crystal; case; theory; remark; molecular adsorption energy (negative if bound) [eV]
a-SiO₂ with a surface OH coverage of 4.1 per nm²; "tetrakis(tert-butoxo)hafnium adsorbed on a full inhibitor layer of trimethoxy(propyl)silane (bound by Si(nPr)(OMe)3 + H* → SiC5H13O2* + CH4O; 2.8 per nm²), 1.45 nm² surface unit cell"; r²SCAN+rVV10; "not checked against measurements; one patch of a glass that a learned potential made; the slab has a lower form"; -0.89
amorphous Si₃N₄ with 4.3×10¹⁴ cm⁻² NH₂ and 4.3×10¹⁴ cm⁻² NH; tetrakis(tert-butoxo)hafnium adsorbed, 2.33 nm² surface unit cell; r²SCAN+rVV10; "not checked against measurements; one patch of a glass that a learned potential made; the slab has a lower form"; -1.50
W(110) + (2×1)-O(3-fold hollow) at θ = 1/2; (cyclopentadienyl)tris(dimethylamido)hafnium adsorbed, 1.13 nm² surface unit cell; r²SCAN+rVV10; "not checked against measurements; crowded by its periodic images"; -2.05
bare ruthenium(0001); bis(diethylamino)silane adsorbed, 1.57 nm² surface unit cell; rev-vdW-DF2//r²SCAN+rVV10; this method missed its lab check on desorption; -1.21
bare TiN(100); "WCl5 adsorbed on a full inhibitor layer of acetylacetone (enol) (bound by Hacac → C5H7O2* + ½ H2; 3.4 per nm²), less one molecule per cell,, 1.78 nm² cell"; optB88-vdW//r²SCAN+rVV10; not checked against measurements; -2.57